We ran HISS on MnCoFe6Pt2Ni6 in Cm (remark: doubtful: it includes the strain energy of another functional's geometry) and found that its energy of mixing from MnFe3PtNi3 and CoFe3PtNi3 in the Cm structure is -11.01 meV/atom.
We ran HSE06 on the (001) facet of Pd2Mg in Pnma, no. 62 (8.1 Å film) and found that its work function is 4.01 eV.
We ran r2SCAN on Au substituting for V in VIr3 in Pm-3m (1 in 8) and found that its lattice constant a is 3.823 Å, its mean distance from the doped site to its 12 nearest neighbours is 2.766 Å and its change in volume per atom is 1.050 %.
We ran HSE06 on the (001) facet of Al6Rh5Ru in Immm, no. 71 (12.6 Å film) and found that its calculated band gap is 0.00 eV.
When the (10-10) surface of Co2Ga2Ge in P-3m1 (10.2 Å film) is calculated with HISS+SOC (remark: doubtful: the cells may be in different spin or electronic states, so their differences needn't come from the stated change), the density of states within about 0.2 eV of the Fermi level is 0.281 states/eV per atom.
We ran HSE06 on the point defect In_Ge (6-fold site) in post-titanite CaGe2O5 (1 in 8) and found that its calculated widest gap near the Fermi level is 3.456 eV, its net spin moment of the cell is 1 μB and its largest spin moment on one atom is 0.315 μB.
We ran PBEsol on the (11-20) surface of Cd5SSe3Te in R3m (6.5 Å film) and found that its surface energy is 0.34 J/m².
We ran rVV10+SOC on UNI in P4/nmm, no. 129 (remark: doubtful) and found that its density of states within about 0.2 eV of the Fermi level is 0.981 states/eV per atom.
We ran optB88-vdW on a slab cut parallel to the (0001) plane of Cu2IrMg4 (about 14 Å thick (on the ordered crystal's own axes), with In for the outermost Mg) and found that its work function is 4.56 eV.
When the (100) surface of Ni4Cu3 in I4/mmm (6.2 Å film) is calculated with r2SCAN, the net moment is 0.39 μB per atom.
When the (10-11) facet of Sc6TeO12 in R-3, no. 148 (11.8 Å film) is calculated with TM, the ionization potential is 6.17 eV.
We ran HSE06 on the (0001) facet of Al3Co in P6_3/mmc, no. 194 (15.0 Å film) and found that its density of states within about 0.2 eV of the Fermi level is 0.420 states/eV per atom.
When a neutral Y-on-Ca antisite in CaYSc2Se4 in P2/m (32-atom cell, from the pure elements) is calculated with PET-MAD-S 1.6 (machine-learned potential), the defect formation energy is 0.31 eV.
When Ga substituting for Si in Cu2SiO3 in Cmc21 (1 in 6) is calculated with PBEsol, the substitution energy is 3.23 eV.
When the neutral point defect F_i in SnTe (tin telluride) in P-3m1, no. 164 (36-atom cell, Te-rich) is calculated with r2SCAN (remark: doubtful), the defect formation energy is -3.03 eV.
We ran rev-vdW-DF2 on LaBiO2IBr in Imm2 and found that its volume is 24.0 Å³ per atom.
We ran PBEsol on the (010) facet of Fe5As in Cmmm, no. 65 (5.9 Å film) and found that its mean distance to the nearest neighbour is 2.423 Å, its distance between the film's outermost nuclei is 4.028 Å and its shortest distance between two atoms is 2.415 Å.
When Pd4La3Ca3 in C2, no. 5 is calculated with v2-sregTM, the density of states within about 0.4 eV of the Fermi level is 0.765 states/eV per atom.
We ran HSE06 on the (100) facet of AuNb2 in P4/nmm, no. 129 (6.7 Å film) and found that its density of states within about 0.2 eV of the Fermi level is 0.672 states/eV per atom.
We ran r²SCAN+SOC on a neutral Ti vacancy in TiTaW2 in P4mm (32-atom cell, from the pure elements) (remark: doubtful: it includes the strain energy of another functional's geometry) and found that its defect formation energy is 3.61 eV.
When a neutral C vacancy in Mo2C in Pnnm (24-atom cell) is calculated with PBEsol (remark: doubtful: the average over energy may be far from the value at the Fermi level itself, and can even change the other way), the density of states within about 0.4 eV of the Fermi level is 0.586 states/eV per atom.
We ran rev-vdW-DF2 on Mg2HfZrRh4 in P4/mmm and found that its density of states within about 0.4 eV of the Fermi level is 0.332 states/eV per atom.
We ran r2SCAN on the point defect Hf_Zr in InAuZr in P6_3mc, no. 186 (1 in 12) and found that its substitution energy is 0.38 eV.
When the (001) surface of Sc4TiSb5 in I4/mmm (14.4 Å film) is calculated with r2SCAN, the density of states within about 0.2 eV of the Fermi level is 0.321 states/eV per atom.